Simulation summary

non-crystalline Ga2O3, Ga atom (bonded to 5 O; 2.62 Å from the defect) at interstitial H (charge +1; as a hydroxyl; nearest metals Ga at 2.5 Å, Ga at 2.5 Å, Ga at 2.6 Å, Ga at 2.8 Å and Ga at 2.8 Å) / LAK on r2SCAN geometries (remark: such values missed their lab check; a learned potential made the glass) / C_Q (e²qQ/h) of ⁷¹Ga 20.9 MHz
amorphous In-Ga oxide (In:Ga = 1:5), Ga atom (bonded to 5 O; 3.54 Å from the defect) at interstitial H (charge -1; as a hydroxyl; nearest metals Ga at 2.4 Å, Ga at 2.7 Å, In at 2.7 Å, Ga at 2.8 Å and In at 3.2 Å) / HSE06 on r2SCAN geometries (remark: such values missed their lab check; a learned potential made the glass; it may ionize in a larger cell; metals trap two of the electrons, and in HSE06 such forms are almost never as stable as charge +1) / C_Q (e²qQ/h) of ⁷¹Ga 8.4 MHz